Computed values

Within MACE-MPA-0 (machine-learned potential), ordered Hf$_{0.5}$Zr$_{0.5}$O$_{2}$ (space group Pm) is found to have a bulk elastic modulus of 223 GPa. Zn$_{2}$Be$_{2}$MgS$_{5}$ (space group R3m) ((10$\bar{1}$0) plane strained biaxially by -3%) was studied in HSE06, where its calculated E$_{g}$ equals 3.68 eV.